{"formula": "Cu3Ag(110)", "sg": "P4/mmm, no. 123", "case": "thickness t = 9.5 Å", "xc": "LDA", "remark": "doubtful: it includes the strain energy of another functional's geometry", "γ_surf [J/m2]": 1.84}
{"formula": "CuCo2Ti2(100)", "sg": "P4/mbm, no. 127", "case": "thickness t = 10.0 Å", "xc": "r2SCAN+rVV10", "remark": "doubtful: it includes the strain energy of another functional's geometry", "γ_surf [J/m2]": 2.64}
{"formula": "Y4ZnC2Bi(11-20)", "sg": "P-6m2, no. 187", "case": "thickness t = 9.1 Å", "xc": "r2SCAN", "γ_surf [J/m2]": 0.93}
{"formula": "PdCoTiZr(110)", "sg": "P4mm, no. 99", "case": "thickness t = 4.2 Å", "xc": "LDA", "remark": "doubtful: it includes the strain energy of another functional's geometry", "γ_surf [J/m2]": 2.05}
{"formula": "Cu2PtCo2(110)", "sg": "Immm, no. 71", "case": "thickness t = 4.2 Å", "xc": "PBEsol", "γ_surf [J/m2]": 1.91}
{"formula": "CoIr2Ru(110)", "sg": "P4/mmm, no. 123", "case": "thickness t = 5.7 Å", "xc": "r2SCAN", "remark": "doubtful", "γ_surf [J/m2]": 3.07}
{"formula": "ordered Hf0.5Ti0.5B2(100)", "sg": "I-4m2, no. 119", "case": "thickness t = 6.4 Å", "xc": "HSE03", "remark": "doubtful: it includes the strain energy of another functional's geometry", "γ_surf [J/m2]": 3.94}
{"formula": "VMoMnFeAl", "sg": "R3m", "case": "(11-20) surface, 6.1 Å film", "xc": "SevenNet-0 (machine-learned potential)", "γ_surf [J/m2]": 2.32}
{"formula": "VKCl6(110)", "sg": "F-43m, no. 216", "case": "thickness t = 6.8 Å", "xc": "PET-OMat-S (machine-learned potential)", "γ_surf [J/m2]": 0.01}
{"formula": "Cu3GeO4(110)", "sg": "Pmn2_1, no. 31", "case": "thickness t = 8.3 Å", "xc": "MACE-MPA-0 (machine-learned potential)", "γ_surf [J/m2]": 0.42}
{"formula": "Mo2ZrSiC4(11-20)", "sg": "P3m1, no. 156", "case": "thickness t = 3.4 Å", "xc": "PBEsol", "γ_surf [J/m2]": 2.04}
{"formula": "Ta2NbWC2", "sg": "P3m1", "case": "(11-20) surface, 6.2 Å film", "xc": "PET-OMat-S (machine-learned potential)", "γ_surf [J/m2]": 3.16}